First-principles data

| Compound | Symmetry | System | Functional | Result |
|---|---|---|---|---|
| Lu4B3C4 | #12 | - | r²SCAN | D_calc 9.40 g/cm^3; E_compound − E_competing phases -14 meV per atom; cohesive energy 6.68 eV/atom; N(EF) 0.16 per eV per atom |
| TmCa2SbO6 | #148 | - | HSE | heat of formation -2.77 eV/atom |
| Al4CON2 | #121 | - | PBEsol, with HSE06's band energies | acoustic-phonon resistivity share ρac/ρ for electrons (nearest 5%) 15 %; electron momentum relaxation time 110 fs; magnitude of the Seebeck coefficient at an electron concentration of 10¹⁸ cm⁻³ in that model 320 μV K⁻¹; HSE06 electron DOS effective mass 0.40 m_e; μ(m*_DOS/m0)^(3/2) for electrons 120 cm2/V·s |
| RbAg2AsO4 | I-42m | - | HSE | calculated electronic band gap 2.07 eV |
| (103) Zn2MnBa2As2O2 surface | #139 | - | r²SCAN | γ_surf 0.69 J/m² |
| monoclinic HfO2 | P21/c | - | r²SCAN | phonon thermal conductivity κph in the direction where it is highest, from the Boltzmann equation with r2SCAN at 300 K 13.83 W/(m·K) |
| SrYGa3O7 | Cmm2 | (111) surface | r²SCAN+rVV10 | γ_surf 1.36 J/m² |
| AlB2-type MgB2 | #191 | - | r²SCAN | ratio of the second-largest to the largest principal plasma energy 1; solar absorptance of a flat surface 27 %; light transmittance τv of a layer of thickness 10 nm under daylight illumination 61 %; plasmonic figure of merit −ε′/ε″ at 633 nm 1.34; reflectance R at λ = 633 nm 69 %; 633 nm reflectivity contrast between light polarizations 35 points |